Computed values

Formula; System; Functional; Shortest bond length W-W [Å]; Longest bond length W-W [Å]; Bond length W-N (to the adsorbate) [Å]; Bond length W-C (to the adsorbate) [Å]
adsorbate-free W(110); "surface W atom (bonded to 10 W, and to N and C of the adsorbate; 0.1 Å above the adsorbate-free surface's top heavy atom) beside intact adsorbed 1,2,4-triazole, at a coverage of 0.88/nm²"; r2SCAN+rVV10; 2.70; 3.30; 2.11; 2.43